Crystal  Space group  System  Theory  Remark  Result
H-terminated Ge(001)-(2×1) except at the reaction site  -  reaction BCl2* + H* → BCl* + HCl(g) (elimination from an adsorbed fragment; the group's Cl leaves with the other site's H, and its B atom bonds to that site) at neighbouring atoms of two dimers in one row (Ge-BCl2 and Ge-H), A = 2.56 nm² per surface cell  transition-state theory on ωB97M-V//r2SCAN+rVV10  not checked against measurements; a higher saddle may lie on the way  log10 of the rate constant of crossing the barrier in s⁻¹ (300 °C) -14.0; log10 of the rate constant of crossing the barrier in s⁻¹ (400 °C) -9.9; log10 of the rate constant of crossing the barrier in s⁻¹ (500 °C) -6.9
Cu₂O  Pn-3m  Ni interstitial, most stable configuration on the diffusion path  r2SCAN  a rival form or path lies close; the supercell may bias an open shell's anisotropy; a doubtful electronic state; not checked against measurements  lowest principal value of the elastic dipole (positive if it expands the crystal) (charge +1, Fermi level at the valence band top) 6.7 eV; middle principal value of the elastic dipole (positive if it expands the crystal) (charge +1, Fermi level at the valence band top) 6.9 eV; highest principal value of the elastic dipole (positive if it expands the crystal) (charge +1, Fermi level at the valence band top) 7.3 eV
free-standing (112) slab of tetragonal (P42/nmc) HfO₂ with 8 cation layers  -  atomic oxygen chemisorbed as peroxide, 1 per side in each 36 Å² surface cell, axes of the 3.6 × 3.6 × 5.2 Å cell  r2SCAN+rVV10  not checked against measurements; the bare film is only metastable  energy change from the bare film (per O added as a peroxide, taking up O2, negative if favorable) -0.732 eV; change in ionisation energy from the bare film (from the bulk band edge, mean of both faces) 1.34 eV
wurtzite GaN  P6₃mc  complex formed by Be on the Ga site and the Ga vacancy, charge -2, spin 1, about C1 symmetry, nucleus: N with 3 Ga at 1.92 to 1.93 Å, 3.63 Å from the atom with the most spin  HSE06  -  isotropic ¹⁴N hyperfine coupling a 18.5 MHz; axial ¹⁴N hyperfine coupling b (A∥ = a + 2b) 19.2 MHz; quadrupole coupling eQVzz/h of ¹⁴N 4.12 MHz; field-gradient asymmetry η 0.04; net spin on the atom (in its Voronoi cell) 0.845 electrons; net s spin on the atom (in its PAW sphere) 0.024 electrons